Relaxed structures from a DFT study of the reaction N2H4 → NH2* + NH2* (dissociative adsorption) on bare Cu(110)

They can include metastable forms and reference structures, such as a clean host or a free molecule. Learned potentials proposed many of the starting structures, and made any amorphous part.

A slab (Cu72H4N2), relaxed in r2SCAN+rVV10 with the first 24 atoms held:
78
Lattice="10.07 0 0 0 10.6809 0 0 0 22.5" pbc="T T F"
Cu 1.259 1.78 6
Cu 3.776 1.78 6
Cu 6.294 1.78 6
Cu 8.811 1.78 6
Cu 1.259 5.34 6
Cu 3.776 5.34 6
Cu 6.294 5.34 6
Cu 8.811 5.34 6
Cu 1.259 8.901 6
Cu 3.776 8.901 6
Cu 6.294 8.901 6
Cu 8.811 8.901 6
Cu 0 0 7.259
Cu 2.518 0 7.259
Cu 5.035 0 7.259
Cu 7.552 0 7.259
Cu 0 3.56 7.259
Cu 2.518 3.56 7.259
Cu 5.035 3.56 7.259
Cu 7.552 3.56 7.259
Cu 0 7.121 7.259
Cu 2.518 7.121 7.259
Cu 5.035 7.121 7.259
Cu 7.552 7.121 7.259
Cu 1.26 1.783 8.519
Cu 3.776 1.786 8.516
Cu 6.293 1.782 8.517
Cu 8.812 1.779 8.524
Cu 1.26 5.339 8.517
Cu 3.777 5.335 8.516
Cu 6.293 5.338 8.519
Cu 8.811 5.342 8.524
Cu 1.258 8.9 8.519
Cu 3.776 8.901 8.52
Cu 6.295 8.901 8.519
Cu 8.811 8.901 8.518
Cu 0 3.56 9.762
Cu 2.515 3.561 9.802
Cu 5.037 3.559 9.802
Cu 7.553 3.56 9.762
Cu -0.001 7.125 9.761
Cu 2.517 7.124 9.758
Cu 5.037 7.123 9.757
Cu 7.553 7.127 9.762
Cu 0 10.675 9.762
Cu 2.515 10.678 9.757
Cu 5.036 10.678 9.758
Cu 7.553 10.677 9.761
Cu 1.253 1.771 11.073
Cu 3.774 1.782 11.062
Cu 6.301 1.771 11.07
Cu 8.813 1.763 11.077
Cu 3.779 5.339 11.062
Cu 6.3 5.349 11.073
Cu 1.252 5.35 11.07
Cu 8.81 5.357 11.077
Cu 1.259 8.896 11.08
Cu 3.776 8.901 11.077
Cu 6.293 8.905 11.08
Cu 8.811 8.901 11.084
Cu 5.027 0.008 12.213
Cu 7.582 3.558 12.197
Cu 10.041 3.562 12.197
Cu 0.002 7.124 12.22
Cu 2.526 7.113 12.213
Cu 5.032 7.126 12.207
Cu 7.547 7.127 12.221
Cu 0.005 10.675 12.221
Cu 2.521 10.676 12.207
Cu 7.55 10.677 12.22
Cu 5.1 3.541 12.259
Cu 2.452 3.58 12.259
H 3.255 2.247 14.165
N 3.121 3.258 14.198
N 4.433 3.867 14.197
H 4.298 4.878 14.162
H 2.589 3.499 15.032
H 4.966 3.629 15.031

A slab (Cu72H4N2), relaxed in r2SCAN+rVV10 with the first 24 atoms held:
78
Lattice="10.07 0 0 0 10.6809 0 0 0 22.5" pbc="T T F"
Cu 1.259 1.78 6
Cu 3.776 1.78 6
Cu 6.294 1.78 6
Cu 8.811 1.78 6
Cu 1.259 5.34 6
Cu 3.776 5.34 6
Cu 6.294 5.34 6
Cu 8.811 5.34 6
Cu 1.259 8.901 6
Cu 3.776 8.901 6
Cu 6.294 8.901 6
Cu 8.811 8.901 6
Cu 0 0 7.259
Cu 2.518 0 7.259
Cu 5.035 0 7.259
Cu 7.552 0 7.259
Cu 0 3.56 7.259
Cu 2.518 3.56 7.259
Cu 5.035 3.56 7.259
Cu 7.552 3.56 7.259
Cu 0 7.121 7.259
Cu 2.518 7.121 7.259
Cu 5.035 7.121 7.259
Cu 7.552 7.121 7.259
Cu 1.255 1.778 8.522
Cu 3.776 1.775 8.519
Cu 6.294 1.777 8.521
Cu 8.814 1.781 8.525
Cu 1.256 5.343 8.506
Cu 3.777 5.341 8.525
Cu 6.293 5.34 8.525
Cu 8.814 5.338 8.506
Cu 1.255 8.9 8.525
Cu 3.776 8.904 8.521
Cu 6.294 8.906 8.519
Cu 8.815 8.903 8.522
Cu 2.519 3.55 9.744
Cu 7.551 7.13 9.744
Cu 0 0 9.772
Cu 5.035 0 9.762
Cu 7.563 0.004 9.768
Cu 7.548 3.55 9.756
Cu 0.002 3.559 9.807
Cu 5.035 3.554 9.763
Cu 2.522 7.131 9.756
Cu 5.035 7.127 9.763
Cu 10.068 7.122 9.807
Cu 2.507 10.677 9.768
Cu 1.284 5.342 11.019
Cu 8.785 5.339 11.019
Cu 1.25 1.793 11.097
Cu 3.782 1.761 11.072
Cu 6.297 1.769 11.08
Cu 8.825 1.802 11.107
Cu 3.79 5.343 11.081
Cu 6.28 5.338 11.081
Cu 1.245 8.879 11.107
Cu 3.772 8.911 11.08
Cu 6.287 8.92 11.072
Cu 8.82 8.887 11.097
Cu 0 0 12.22
Cu 2.509 0.001 12.217
Cu 5.035 0 12.227
Cu 7.561 -0.001 12.217
Cu 2.564 3.549 12.166
Cu 5.04 3.547 12.223
Cu 7.532 3.569 12.198
Cu 2.538 7.112 12.198
Cu 5.029 7.134 12.223
Cu 7.505 7.133 12.166
Cu 0.003 3.611 12.313
Cu 10.067 7.07 12.313
H 1.335 4.9 14.031
H 8.733 5.781 14.028
N 0.336 4.699 14.109
N 9.732 5.982 14.109
H 0.169 4.201 14.982
H 9.896 6.479 14.982

A slab (Cu72H4N2), relaxed in r2SCAN+rVV10 with the first 24 atoms held:
78
Lattice="10.07 0 0 0 10.6809 0 0 0 22.5" pbc="T T F"
Cu 1.259 1.78 6
Cu 3.776 1.78 6
Cu 6.294 1.78 6
Cu 8.811 1.78 6
Cu 1.259 5.34 6
Cu 3.776 5.34 6
Cu 6.294 5.34 6
Cu 8.811 5.34 6
Cu 1.259 8.901 6
Cu 3.776 8.901 6
Cu 6.294 8.901 6
Cu 8.811 8.901 6
Cu 0 0 7.259
Cu 2.518 0 7.259
Cu 5.035 0 7.259
Cu 7.552 0 7.259
Cu 0 3.56 7.259
Cu 2.518 3.56 7.259
Cu 5.035 3.56 7.259
Cu 7.552 3.56 7.259
Cu 0 7.121 7.259
Cu 2.518 7.121 7.259
Cu 5.035 7.121 7.259
Cu 7.552 7.121 7.259
Cu 1.261 1.777 8.518
Cu 3.774 1.777 8.518
Cu 6.294 1.78 8.523
Cu 8.811 1.78 8.522
Cu 1.258 5.34 8.521
Cu 3.777 5.34 8.521
Cu 6.295 5.341 8.52
Cu 8.81 5.341 8.52
Cu 1.261 8.904 8.519
Cu 3.774 8.904 8.519
Cu 6.294 8.9 8.523
Cu 8.811 8.9 8.523
Cu 0.002 0 9.757
Cu 2.517 0.001 9.821
Cu 5.033 0 9.757
Cu 7.552 -0.001 9.766
Cu 2.517 3.561 9.761
Cu 5.036 3.562 9.762
Cu 7.552 3.564 9.764
Cu 10.069 3.562 9.762
Cu -0.001 7.119 9.762
Cu 2.517 7.119 9.759
Cu 5.035 7.119 9.762
Cu 7.552 7.118 9.766
Cu 1.257 1.781 11.074
Cu 3.778 1.781 11.074
Cu 6.298 1.789 11.079
Cu 8.807 1.789 11.079
Cu 1.256 5.34 11.078
Cu 3.779 5.339 11.078
Cu 6.293 5.341 11.082
Cu 8.811 5.342 11.083
Cu 1.258 8.9 11.074
Cu 3.777 8.9 11.074
Cu 6.297 8.891 11.082
Cu 8.808 8.891 11.082
Cu 5.064 0 12.183
Cu 7.553 0 12.22
Cu 10.041 0 12.183
Cu 0.002 3.559 12.216
Cu 2.517 3.564 12.21
Cu 5.033 3.56 12.216
Cu 7.552 3.566 12.222
Cu 0.005 7.122 12.218
Cu 2.517 7.112 12.207
Cu 5.03 7.122 12.218
Cu 7.552 7.115 12.225
Cu 2.517 0.007 12.306
N 2.513 10.593 14.323
H 1.719 8.786 14.506
H 3.315 8.789 14.51
H 1.707 0.395 14.714
H 3.316 0.398 14.716
N 2.515 9.262 14.937

A slab (Cu72H4N2), relaxed in r2SCAN+rVV10 with the first 24 atoms held:
78
Lattice="10.07 0 0 0 10.6809 0 0 0 22.5" pbc="T T F"
Cu 1.259 1.78 6
Cu 3.776 1.78 6
Cu 6.294 1.78 6
Cu 8.811 1.78 6
Cu 1.259 5.34 6
Cu 3.776 5.34 6
Cu 6.294 5.34 6
Cu 8.811 5.34 6
Cu 1.259 8.901 6
Cu 3.776 8.901 6
Cu 6.294 8.901 6
Cu 8.811 8.901 6
Cu 0 0 7.259
Cu 2.518 0 7.259
Cu 5.035 0 7.259
Cu 7.552 0 7.259
Cu 0 3.56 7.259
Cu 2.518 3.56 7.259
Cu 5.035 3.56 7.259
Cu 7.552 3.56 7.259
Cu 0 7.121 7.259
Cu 2.518 7.121 7.259
Cu 5.035 7.121 7.259
Cu 7.552 7.121 7.259
Cu 1.26 1.777 8.519
Cu 3.776 1.774 8.517
Cu 6.293 1.778 8.517
Cu 8.812 1.781 8.524
Cu 1.258 5.341 8.518
Cu 3.776 5.34 8.521
Cu 6.295 5.34 8.519
Cu 8.811 5.341 8.518
Cu 1.26 8.903 8.517
Cu 3.777 8.907 8.517
Cu 6.293 8.904 8.519
Cu 8.811 8.9 8.524
Cu 0 0 9.762
Cu 2.515 -0.001 9.803
Cu 5.037 0.001 9.804
Cu 7.553 0 9.762
Cu 0 3.566 9.762
Cu 2.516 3.563 9.757
Cu 5.036 3.563 9.759
Cu 7.553 3.564 9.762
Cu -0.001 7.117 9.762
Cu 2.516 7.118 9.759
Cu 5.037 7.118 9.757
Cu 7.553 7.115 9.762
Cu 1.253 1.789 11.073
Cu 3.774 1.779 11.063
Cu 6.3 1.789 11.072
Cu 8.813 1.797 11.077
Cu 1.259 5.345 11.08
Cu 3.776 5.34 11.077
Cu 6.293 5.336 11.08
Cu 8.811 5.341 11.084
Cu 1.252 8.891 11.072
Cu 3.778 8.902 11.063
Cu 6.3 8.892 11.073
Cu 8.81 8.884 11.077
Cu 7.582 0.002 12.198
Cu 0.005 3.567 12.222
Cu 2.521 3.566 12.208
Cu 5.027 3.554 12.214
Cu 7.55 3.564 12.221
Cu 0.003 7.116 12.221
Cu 2.526 7.127 12.214
Cu 5.032 7.115 12.208
Cu 7.547 7.114 12.222
Cu 10.041 10.679 12.197
Cu 5.1 0.018 12.26
Cu 2.452 10.663 12.26
N 3.121 0.303 14.199
H 3.257 1.314 14.166
H 4.296 9.362 14.162
N 4.432 10.373 14.198
H 2.588 0.063 15.033
H 4.966 10.61 15.033

A slab (Cu72H4N2), relaxed in r2SCAN+rVV10 with the first 24 atoms held:
78
Lattice="10.07 0 0 0 10.6809 0 0 0 22.5" pbc="T T F"
Cu 1.259 1.78 6
Cu 3.776 1.78 6
Cu 6.294 1.78 6
Cu 8.811 1.78 6
Cu 1.259 5.34 6
Cu 3.776 5.34 6
Cu 6.294 5.34 6
Cu 8.811 5.34 6
Cu 1.259 8.901 6
Cu 3.776 8.901 6
Cu 6.294 8.901 6
Cu 8.811 8.901 6
Cu 0 0 7.259
Cu 2.518 0 7.259
Cu 5.035 0 7.259
Cu 7.552 0 7.259
Cu 0 3.56 7.259
Cu 2.518 3.56 7.259
Cu 5.035 3.56 7.259
Cu 7.552 3.56 7.259
Cu 0 7.121 7.259
Cu 2.518 7.121 7.259
Cu 5.035 7.121 7.259
Cu 7.552 7.121 7.259
Cu 1.259 1.784 8.511
Cu 3.775 1.78 8.519
Cu 6.294 1.784 8.513
Cu 8.812 1.79 8.514
Cu 1.258 5.347 8.51
Cu 3.776 5.345 8.514
Cu 6.293 5.336 8.514
Cu 8.812 5.334 8.51
Cu 1.258 8.891 8.514
Cu 3.776 8.897 8.512
Cu 6.295 8.9 8.52
Cu 8.811 8.897 8.511
Cu 0 0 9.75
Cu 2.521 0 9.754
Cu 5.035 0 9.756
Cu 7.548 0 9.754
Cu 0 3.56 9.798
Cu 2.521 3.561 9.756
Cu 5.035 3.56 9.76
Cu 7.546 3.56 9.801
Cu 2.524 7.121 9.801
Cu 5.034 7.121 9.759
Cu 7.548 7.12 9.755
Cu 10.069 7.122 9.798
Cu 8.806 1.774 11.038
Cu 1.257 5.325 11.03
Cu 8.812 5.356 11.03
Cu 1.263 8.906 11.038
Cu 1.254 1.789 11.063
Cu 3.782 1.774 11.065
Cu 6.3 1.789 11.077
Cu 6.295 5.329 11.065
Cu 3.773 5.352 11.065
Cu 3.769 8.891 11.077
Cu 6.287 8.907 11.065
Cu 8.815 8.891 11.063
Cu -0.001 0 12.184
Cu 2.514 0.007 12.195
Cu 5.034 0 12.204
Cu 2.527 3.553 12.185
Cu 5.028 3.562 12.197
Cu 5.04 7.119 12.197
Cu 7.542 7.128 12.185
Cu 7.555 10.673 12.195
Cu 0.031 3.557 12.314
Cu 7.533 3.565 12.328
Cu 2.536 7.117 12.328
Cu 10.038 7.124 12.314
N 8.831 3.654 13.766
N 1.238 7.025 13.766
H 8.816 4.512 14.306
H 1.254 6.166 14.303
H 8.827 2.87 14.409
H 1.241 7.807 14.411

A slab (Cu72H4N2), relaxed in r2SCAN+rVV10 with the first 24 atoms held:
78
Lattice="10.07 0 0 0 10.6809 0 0 0 22.5" pbc="T T F"
Cu 1.259 1.78 6
Cu 3.776 1.78 6
Cu 6.294 1.78 6
Cu 8.811 1.78 6
Cu 1.259 5.34 6
Cu 3.776 5.34 6
Cu 6.294 5.34 6
Cu 8.811 5.34 6
Cu 1.259 8.901 6
Cu 3.776 8.901 6
Cu 6.294 8.901 6
Cu 8.811 8.901 6
Cu 0 0 7.259
Cu 2.518 0 7.259
Cu 5.035 0 7.259
Cu 7.552 0 7.259
Cu 0 3.56 7.259
Cu 2.518 3.56 7.259
Cu 5.035 3.56 7.259
Cu 7.552 3.56 7.259
Cu 0 7.121 7.259
Cu 2.518 7.121 7.259
Cu 5.035 7.121 7.259
Cu 7.552 7.121 7.259
Cu 1.259 1.77 8.517
Cu 3.776 1.77 8.51
Cu 6.292 1.77 8.517
Cu 8.811 1.772 8.509
Cu 1.259 5.341 8.518
Cu 3.775 5.34 8.52
Cu 6.293 5.341 8.518
Cu 8.811 5.34 8.52
Cu 1.259 8.912 8.517
Cu 3.776 8.91 8.51
Cu 6.294 8.911 8.517
Cu 8.811 8.909 8.509
Cu 2.523 0 9.806
Cu 5.029 0 9.806
Cu 7.557 0 9.805
Cu 10.065 0 9.805
Cu 2.519 3.557 9.756
Cu 5.032 3.557 9.756
Cu 7.556 3.557 9.756
Cu 10.066 3.557 9.756
Cu 2.519 7.123 9.756
Cu 5.032 7.124 9.756
Cu 7.554 7.123 9.755
Cu 10.067 7.124 9.756
Cu 1.258 1.788 11.039
Cu 6.293 1.788 11.039
Cu 1.259 8.892 11.038
Cu 6.293 8.893 11.038
Cu 3.776 1.761 11.072
Cu 8.81 1.76 11.071
Cu 1.257 5.34 11.072
Cu 3.775 5.341 11.07
Cu 6.293 5.34 11.072
Cu 8.812 5.34 11.069
Cu 3.775 8.92 11.073
Cu 8.81 8.92 11.071
Cu 2.518 3.561 12.196
Cu 5.033 3.561 12.196
Cu 7.553 3.561 12.194
Cu 10.068 3.561 12.195
Cu 2.519 7.119 12.196
Cu 5.033 7.12 12.195
Cu 7.553 7.12 12.194
Cu 10.068 7.12 12.195
Cu 2.534 0.002 12.329
Cu 5.017 0.001 12.327
Cu 7.568 0.001 12.325
Cu 10.052 -0.001 12.325
N 1.255 10.678 13.778
N 6.293 10.673 13.779
H 1.251 0.818 14.372
H 6.293 0.81 14.377
H 6.291 9.845 14.364
H 1.258 9.853 14.368

A slab (Cu72H4N2), relaxed in r2SCAN+rVV10 with the first 24 atoms held:
78
Lattice="10.07 0 0 0 10.6809 0 0 0 22.5" pbc="T T F"
Cu 1.259 1.78 6
Cu 3.776 1.78 6
Cu 6.294 1.78 6
Cu 8.811 1.78 6
Cu 1.259 5.34 6
Cu 3.776 5.34 6
Cu 6.294 5.34 6
Cu 8.811 5.34 6
Cu 1.259 8.901 6
Cu 3.776 8.901 6
Cu 6.294 8.901 6
Cu 8.811 8.901 6
Cu 0 0 7.259
Cu 2.518 0 7.259
Cu 5.035 0 7.259
Cu 7.552 0 7.259
Cu 0 3.56 7.259
Cu 2.518 3.56 7.259
Cu 5.035 3.56 7.259
Cu 7.552 3.56 7.259
Cu 0 7.121 7.259
Cu 2.518 7.121 7.259
Cu 5.035 7.121 7.259
Cu 7.552 7.121 7.259
Cu 1.255 1.78 8.52
Cu 3.774 1.778 8.513
Cu 6.295 1.774 8.514
Cu 8.816 1.774 8.526
Cu 1.255 5.335 8.491
Cu 3.774 5.331 8.51
Cu 6.295 5.337 8.511
Cu 8.815 5.34 8.496
Cu 1.255 8.908 8.525
Cu 3.773 8.911 8.52
Cu 6.296 8.911 8.52
Cu 8.816 8.908 8.524
Cu 2.515 7.138 9.747
Cu 5.038 7.133 9.75
Cu 7.548 7.142 9.749
Cu 0 0.003 9.789
Cu 2.494 0.001 9.774
Cu 5.038 0.001 9.759
Cu 7.571 0.001 9.778
Cu 2.518 3.536 9.793
Cu 5.04 3.545 9.798
Cu 7.549 3.538 9.751
Cu 10.068 3.556 9.799
Cu 0 7.123 9.798
Cu 3.77 1.763 11.045
Cu 1.319 5.33 10.956
Cu 3.796 5.345 11.02
Cu 8.747 5.347 10.954
Cu 1.236 1.844 11.13
Cu 6.292 1.775 11.078
Cu 8.837 1.826 11.122
Cu 6.267 5.333 11.052
Cu 8.838 8.849 11.133
Cu 1.227 8.851 11.125
Cu 3.769 8.913 11.073
Cu 6.302 8.914 11.076
Cu 0.001 0.003 12.218
Cu 7.566 0.002 12.207
Cu 7.524 3.575 12.177
Cu 2.55 7.109 12.178
Cu 5.033 7.137 12.196
Cu 7.516 7.104 12.189
Cu 2.5 10.679 12.198
Cu 5.033 10.676 12.209
Cu 5.061 3.548 12.33
Cu 2.532 3.582 12.307
Cu 10.051 3.769 12.331
Cu 0.005 6.908 12.343
N 0 5.336 13.567
N 3.781 3.603 13.785
H 0.82 5.309 14.168
H 9.258 5.344 14.179
H 3.764 2.792 14.392
H 3.818 4.436 14.362

A slab (Cu72H4N2), relaxed in r2SCAN+rVV10 with the first 24 atoms held:
78
Lattice="10.07 0 0 0 10.6809 0 0 0 22.5" pbc="T T F"
Cu 1.259 1.78 6
Cu 3.776 1.78 6
Cu 6.294 1.78 6
Cu 8.811 1.78 6
Cu 1.259 5.34 6
Cu 3.776 5.34 6
Cu 6.294 5.34 6
Cu 8.811 5.34 6
Cu 1.259 8.901 6
Cu 3.776 8.901 6
Cu 6.294 8.901 6
Cu 8.811 8.901 6
Cu 0 0 7.259
Cu 2.518 0 7.259
Cu 5.035 0 7.259
Cu 7.552 0 7.259
Cu 0 3.56 7.259
Cu 2.518 3.56 7.259
Cu 5.035 3.56 7.259
Cu 7.552 3.56 7.259
Cu 0 7.121 7.259
Cu 2.518 7.121 7.259
Cu 5.035 7.121 7.259
Cu 7.552 7.121 7.259
Cu 1.258 1.79 8.514
Cu 3.776 1.784 8.513
Cu 6.295 1.78 8.52
Cu 8.811 1.784 8.512
Cu 1.258 5.334 8.51
Cu 3.776 5.336 8.514
Cu 6.294 5.345 8.514
Cu 8.812 5.347 8.51
Cu 1.259 8.897 8.512
Cu 3.775 8.901 8.52
Cu 6.294 8.897 8.513
Cu 8.812 8.891 8.514
Cu 0 0 9.75
Cu 2.522 0 9.754
Cu 5.035 0 9.756
Cu 7.548 0 9.754
Cu -0.001 3.56 9.798
Cu 2.524 3.56 9.801
Cu 5.035 3.561 9.76
Cu 7.549 3.562 9.756
Cu 0.001 7.122 9.798
Cu 2.521 7.119 9.756
Cu 5.035 7.12 9.76
Cu 7.546 7.121 9.801
Cu 1.263 1.775 11.039
Cu 8.812 5.325 11.031
Cu 1.258 5.356 11.03
Cu 8.807 8.906 11.039
Cu 3.77 1.79 11.077
Cu 6.287 1.773 11.065
Cu 8.816 1.789 11.063
Cu 3.774 5.329 11.066
Cu 6.296 5.352 11.066
Cu 1.255 8.892 11.063
Cu 3.783 8.908 11.065
Cu 6.3 8.892 11.077
Cu 0 0 12.185
Cu 5.035 0 12.205
Cu 7.556 0.007 12.196
Cu 5.041 3.561 12.197
Cu 7.542 3.552 12.185
Cu 2.528 7.129 12.185
Cu 5.029 7.12 12.197
Cu 2.515 10.674 12.196
Cu 2.536 3.563 12.329
Cu 10.038 3.556 12.315
Cu 0.032 7.125 12.315
Cu 7.534 7.118 12.329
N 1.238 3.663 13.766
N 8.832 7.02 13.767
H 1.253 4.526 14.298
H 8.816 6.157 14.299
H 1.242 2.885 14.417
H 8.829 7.798 14.416
